First-principles data

1. Ag1 Ge1 O5 Ta1 in C2/c, point defect Pt_Ag, 1 in 4: SevenNet-0 (machine-learned potential) substitution energy 2.48 eV
2. Ba1 Bi1 P2 Pd4 in P4/mmm, point defect Sb_Bi, 1 in 4: rMS-RPBEl (remark: doubtful: it includes the strain energy of another functional's geometry) substitution energy -0.53 eV
3. In3GaAs3Sb in R3m, Ge substituting for Ga, 1 in 4: LDA (remark: doubtful: it includes the strain energy of another functional's geometry) substitution energy 0.91 eV
4. As4 Ga3 In3 P2 in P1, point defect Se_As (site 3 of 4), 1 in 8: PBEsol (remark: doubtful) substitution energy -0.20 eV